Formula; System; Method; Remark; Base-10 logarithm of the per-site net rate in s⁻¹ at 150 °C, assuming no competing reactions; Base-10 logarithm of the per-site net rate in s⁻¹ at 250 °C, assuming no competing reactions; Base-10 logarithm of the per-site net rate in s⁻¹ at 350 °C, assuming no competing reactions
methylated amorphous SiO2 (a model of SiOCH), with 2.8 Si-CH3 and 1.4 OH per nm²; "reaction O-H* + Ru(C6H6)(chd) → O-Ru(C6H6)(chd·H)* (Ru(C6H6)(chd) = (benzene)(1,3-cyclohexadiene)ruthenium) at a full inhibitor layer of acetic acid (bound by AcOH + OH* → C2H3O2* + H2O; 0.7 per nm²), 1.45 nm² cell, gas at 10 Pa"; transition-state theory on ωB97M-V//r²SCAN+rVV10; "not checked against measurements; a spectator ligand has slipped on or left its metal; from a constrained structure, not a true saddle; one patch of a glass that a learned potential made; the product can fall back, so it assumes a further step that takes 1 s; the slab may have a lower form; with estimated vibrations"; -24.4; -22.7; -21.6